At the LDA level, 2D GeS (monolayer, SnS prototype) (-4% equibiaxial strain, relaxation seeded with a polar structure) (remark: not checked against measurements) shows an armchair-direction 2D stress (positive in tension) of -3.42 N/m and an in-plane 2D stress along zigzag (negative if compressive) of -4.62 N/m. At the B2GP-PLYP-D3(BJ)//ωB97X-D3(BJ) level, dissociative electron capture by As(NCO)₃ in the gas phase giving As(NCO)₂ + NCO⁻ (remark: not checked against measurements) shows an E_th (thermochemical, 0 K) of -0.22 eV. At the transition-state theory on rev-vdW-DF2//r2SCAN+rVV10 level, the reaction C5H7O2* + H2 → Hacac + H* at a full inhibitor layer of acetylacetone (enol) (bound by Hacac → C5H7O2* + ½ H2; 3.4 per nm²) on clean (100) surface of TiN (1.78 nm² supercell, gas pressure 10 Pa) (remark: r2SCAN+rVV10 missed its lab check on layers' densities and losses) shows an Arrhenius activation energy at 250 °C, relative to the adsorbed state of 1.35 eV, a log10[k(250 °C)/s⁻¹] for the adsorbed precursor state reacting of -1.2, a log10(k_rev/s⁻¹) at 250 °C of 12.7 and a log10 of the reactive sticking coefficient at 250 °C of -15.4. At the ωB97M-V with measured sublimation enthalpies level, the reaction MoOCl4(g) + 4/3 (CH3)2NNH2(g) → Mo(s) + 4/3 CH3NCH2(g) + 2/3 N2(g) + 1/2 O2(g) + 4 HCl(g) (remark: this method missed its lab check) shows an enthalpy of reaction at 298 K of 1.40 eV. At the r2SCAN with spin–orbit coupling level, rutile TaO₂ (at the r2SCAN equilibrium geometry) (remark: the lattice has imaginary phonons at 295 K in one or more functionals) shows an average carrier speed at the Fermi level of 5.87 ×10⁵ m/s. At the ωB97M-V//ωB97X-D3(BJ) level, the gas-phase ion-pair formation e⁻ + Si(iPr)Cl3 → Si(iPr)Cl2⁺ + Cl⁻ + e⁻ (remark: not checked against measurements) shows an E_th (thermochemical, 0 K) of 8.27 eV. At the transition-state theory on r2SCAN+rVV10 (no better than guessing on published processes) level, the initial uptake of tricarbonyl(trimethylenemethane)ruthenium after the inhibitor aniline (100 Pa; a layer with a one-molecule gap in each cell wherever it stays) on clean Ru(0001) vs. β-Si₃N₄(0001) (6.0 OH/nm², 6.0 NH/nm²) (precursor pressure at the surface 10 Pa) (remark: this method missed its lab check on sticking probabilities; first steps on ideal surfaces, not a film's selectivity; the limits are for a further step that takes 1 s or no time; the slab has a lower form; this approach missed its lab check on selectivity; uptake on Ru(0001) may be too high; uptake on hydroxylated Si3N4 may be too low) shows a log₁₀ of uptake rate on Ru(0001) over hydroxylated Si₃N₄ (lower limit, 350 °C) of 11.5 and an upper limit of log10(uptake rate on Ru(0001) / uptake rate on hydroxylated Si₃N₄) at 350 °C of 13.9. At the HSE06 (partly with r2SCAN force constants) + Boltzmann transport (3- and 4-phonon and isotope scattering) level, zinc-blende BP (T = 300 K, BTE-RTA) shows a frequency below which phonons contribute 10% of κ_L of 1.5 THz, a frequency below which phonons contribute 50% of κ_L of 5.7 THz and a frequency below which phonons contribute 90% of κ_L of 10 THz. At the PBE0-D3(BJ)/SMD//B3LYP-D4 level, the aqueous cleavage of the Zn-O bond of Zn(OH)(H2O)2-OZn(OH)(H2O)2 (a cluster model of an oxide of In, Ga, Zn or Sn, such as IGZO or ITO) by HF2⁻ with NH4⁺ (extra explicit H2O: 3, etchant: 1 mol/L, preassociated, pathway: metal binds incoming ligand first) (remark: this method missed its lab check; the metal has fewer neighbors than in many solids, so may react far more easily than its film; the metal may hold too few waters; ωB97M-V's barriers on metals are below measured ones; forms with a further bridge, which can be much lower, were left out) shows an overall free-energy barrier ΔG‡ (25 °C, largest climb from the reactants or any earlier minimum, even an off-pathway one) of 38.6 kJ/mol and a common logarithm of the transition-state theory (TST) rate per bond per second with 1 molar pre-associated etchant at 25 °C of 6.0. At the HISS level, oxygen vacancy with incorporated nitrogen near the interface between amorphous HfO₂ and the amorphous In₃GaZn₂O₈ beneath it (6.4 Å into the a-In₃GaZn₂O₈ from interface 1) (remark: one site in one model; a metastable level in HSE06; the glass itself may hold the carrier; includes a wider rearrangement of the stack; the same calculation in HSE06 missed its lab check) shows a (+2/+1) charge transition level above the VBM of amorphous In₃GaZn₂O₈ of 3.04 eV. At the r2SCAN+rVV10 level, orthorhombic antipolar Hf₀.₅Zr₀.₅O₂ (space group No. 61, Pbca) containing germanium on 6.25% of its cation sites (on a (001) polar-phase template at +2% epitaxial strain, in its own energetically favored orientation, one Hf₁₅Zr₁₅Ge₂O₆₄ quasirandom configuration) shows an O effective coordination number of 3.3 and a mean interatomic distance from O to its bonded neighbors of 2.133 angstrom. According to ωB97M-V//ωB97X-D3(BJ), the gas-phase ion-pair formation e⁻ + PH(iPr) → P(iPr)⁺ (rearranged) + H⁻ + e⁻ (remark: not checked against measurements) has an E_th (thermochemical, 0 K) of 10.31 eV.